DFT results

ε-molybdic anhydride, F_O defect (site 2 of 3), 16.7% F | r2SCAN+rVV10 (remark: doubtful) | c-axis length: 7.135 Å